Y4AgAl3 [P4/mmm] by r2SCAN meta-GGA → DOS(EF) 0.56 per eV per atom
Sr2PtSb2 [C2/m] by r²SCAN+rVV10 → DOS(EF) 0.52 per eV per atom
Ta4AlGe [P4/mcc] by r2SCAN meta-GGA → DOS(EF) 0.51 per eV per atom
MnRh5Ga4 [P4/mmm] by r2SCAN meta-GGA → DOS(EF) 0.19 per eV per atom
Zr4GeSb [P4/mcc] by r2SCAN meta-GGA → DOS(EF) 0.39 per eV per atom
MoFePt4 [C2/m] by r2SCAN meta-GGA → DOS(EF) 0.54 per eV per atom
TiTa2Al [P4/mmm] by r2SCAN meta-GGA → DOS(EF) 1.01 per eV per atom
AcH2 [Fm-3m] by r2SCAN meta-GGA → DOS(EF) 0.29 per eV per atom